Computed values

## KFe2As2 (I4/mmm), neutral K vacancy, 25-atom cell
PBEsol results
density of electronic states g(E) within roughly 0.4 eV on either side of the Fermi level: 0.811 states/eV per atom
spin polarisation in the vicinity of the Fermi level: -58.67 %
total spin magnetic moment of the cell: 7.967 μ_B
largest atomic spin magnetic moment: 1.188 μ_B

## monoclinic Zr₇HfN₈ (C2/m), V_Zr× (site 4 of 4), 32-atom host supercell
r²SCAN results
density of electronic states g(E) within roughly 0.4 eV on either side of the Fermi level: 0.269 states/eV per atom

## tetragonal Al₄Ni₃Pt (P4/mmm)
WC results
density of electronic states g(E) within roughly 0.4 eV on either side of the Fermi level: 0.411 states/eV per atom

## Pd6GeSi2 (P3)
PBE results
density of electronic states g(E) within roughly 0.4 eV on either side of the Fermi level: 0.232 states/eV per atom